formula	space group	system	theory	remark	result
α-quartz SiO2	P3221, No. 154	Si_i center, charge +1, spin 1/2, about C1 symmetry, nucleus: O with 2 Si at 1.59 to 1.60 Å, part of the defect, 3.18 Å from the atom with the most spin	HSE06 hybrid DFT	the state is in doubt	Fermi contact hyperfine coupling a_iso of ¹⁷O -6.61 MHz; anisotropic ¹⁷O hyperfine coupling constant b (A∥ = a + 2b) -2.65 MHz; oxygen-17 quadrupole coupling constant (QCC) -4.85 MHz; η 0.16; spin density integrated over the atom's Voronoi cell 0.012 electrons; Ns↑ − Ns↓ in the atom's PAW sphere 0.001 electrons
monoclinic HfO2	P21/c, No. 14	N_O-V_O, charge 0, spin 1/2, on the O site with 4 Hf at a mean 2.20 Å and the O site with 3 Hf at a mean 2.08 Å, about C1 symmetry, nucleus: O with 4 Hf at 2.15 to 2.28 Å, 6.05 Å from the atom with the most spin	PBEsol on HSE06 geometries	-	Fermi contact hyperfine coupling a_iso of ¹⁷O -11.1 MHz; anisotropic ¹⁷O hyperfine coupling constant b (A∥ = a + 2b) -1.14 MHz; oxygen-17 quadrupole coupling constant (QCC) -0.92 MHz; spin density integrated over the atom's Voronoi cell 0.009 electrons
alpha-Al2O3	R-3c	Mg on Al's site next to interstitial H, charge +2, spin 1, about C1 symmetry, nucleus: O with 4 Al at 1.87 to 2.02 Å, 2.48 Å from the atom with the most spin	HSE06 hybrid DFT	-	Fermi contact hyperfine coupling a_iso of ¹⁷O -9.80 MHz; anisotropic ¹⁷O hyperfine coupling constant b (A∥ = a + 2b) -11.4 MHz; oxygen-17 quadrupole coupling constant (QCC) -0.94 MHz; η 0.87; spin density integrated over the atom's Voronoi cell 0.129 electrons; Ns↑ − Ns↓ in the atom's PAW sphere 0.003 electrons